{"formula": "amorphous InGaZnO4 of low density (4.75 g/cm³)", "case": "In atom (neighbours O at 2.05, 2.07, 2.10, 2.21 and 2.23 Å; nearest metal Ga at 2.91 Å; 3.51 Å from the defect) at interstitial H (charge 0; as H on metal; nearest metals Zn at 1.6 Å, In at 2.1 Å, Zn at 3.2 Å, In at 3.5 Å and Ga at 3.6 Å)", "xc": "HSE06 on r2SCAN geometries", "remark": "a learned potential made the glass; the structure isn't a minimum in HSE06; this method's Ga and In couplings were 30 to 70% too small in two measured radicals; the isotropic part lacks core polarization; this form is never the stable one in HSE06", "isotropic hyperfine parameter a for In-115 [MHz]": -35.7, "principal hyperfine parameter Aii of ¹¹⁵In (smallest in magnitude) [MHz]": -34.8, "A_mid(¹¹⁵In) (hyperfine principal value of intermediate magnitude) [MHz]": -35.1, "largest-magnitude eigenvalue of the In-115 hyperfine matrix [MHz]": -37.2}